We ran DFT-r2SCAN on Sr3Cu2Fe2O5S2 in I4/mmm (+2% biaxial strain in the (001) plane, other dimensions held) and found that its theoretical electronic band gap is 0.00 eV.
When CHfMn in P$\bar{6}$2m, No. 189 (-0.8% equibiaxial strain in (0001)) is calculated with DFT (LDA), the theoretical electronic band gap is 0.00 eV.
We ran LDA (VWN) on GeMgSe$_3$Zn in P3m1, No. 156 (under 1 GPa pressure) and found that its theoretical electronic band gap is 0.00 eV.
When ordered PtSi$_{0.25}$Ge$_{0.75}$ in Pm, No. 6 (+2% equibiaxial strain in (100), other strain components zero) is calculated with DFT-r2SCAN, the theoretical electronic band gap is 0.00 eV.